| compound | case | method | remark | initial-state energy (molecule next to the bond) referenced to the free gas and the bare glass [eV] |
|---|---|---|---|---|
| GeSe2 glass | reaction Ge-Se + HBr → Ge-Br + H-Se of one molecule with one Ge-Se bond, local geometry of one site selected for a low transition state: Ge–Se 2.5 Å, Ge–Se–Ge 93°, 3 Se nearest neighbours at the attacked Ge, 2 Ge at the leaving Se | r2SCAN+rVV10 | not checked against measurements; a learned potential made the glass | -0.43 |
| GeS2 glass | reaction Ge-S + HCl → Ge-Cl + H-S of one molecule with one Ge-S bond, at a typical Ge–S–Ge linkage of 106°, breaking bond 2.22 Å, target Ge bonded to 4 S, leaving S to 2 Ge | r2SCAN on r2SCAN+rVV10 geometries | not checked against measurements; a learned potential made the glass | -0.10 |
| amorphous hydrogenated silicon with 10 at.% hydrogen content (simulated as H12Si108) | reaction Si-H + HBr → Si-Br + H2 of one molecule with one Si-H bond, reacting bond 1.49 Å long, chosen for a low transition-state energy, attacked atom Si bonded to H (1.49 Å) and three Si (2.32, 2.32, 2.35 Å), leaving atom H bonded to 1 Si | r2SCAN on r2SCAN+rVV10 geometries | not checked against measurements; a learned potential made the glass; some cells of the glass have a lower form | 0.22 |
| amorphous SiO2 of low density | reaction Si-O + HCl → Si-Cl + H-O of one molecule with one Si-O bond, at one 1.62 Å bond picked as typical, with the attacked Si bonded to 4 O, and the leaving O to 2 Si at an angle of 129° to the bond | r2SCAN+rVV10 | not checked against measurements; the glass is a bond-switching model | -0.29 |
| As2Se3 glass | reaction Se-Se + H2 → Se-H + H-Se of one molecule with one Se-Se bond, single 2.37 Å Se–Se bond, a low-TS choice, attacked Se linked to 1 Se and 1 As, leaving Se linked to 1 Se and 1 As at an angle of 86° to the bond | rev-vdW-DF2 on r2SCAN+rVV10 geometries | not checked against measurements; a learned potential made the glass | 0.06 |